Calculated properties

Compound  Symmetry  Functional  Result
EuICl  Pnma  r2SCAN+rVV10  number of electrons in occupied 5d states per Eu atom 1.1; number of electrons in occupied 4f states per Eu atom 7.0; centroid of the occupied Eu 4f PDOS (E_VBM = 0) -0.08 eV; number of electrons in occupied 5p states per I atom 5.3; centroid of the occupied I 5p PDOS (E_VBM = 0) -3.90 eV; number of electrons in occupied 3p states per Cl atom 5.4
antiperovskite Sr3PbO  Pm-3m  r2SCAN+rVV10  elastic constant C11 99.1 GPa; elastic constant C12 23.5 GPa; elastic constant C44 42.5 GPa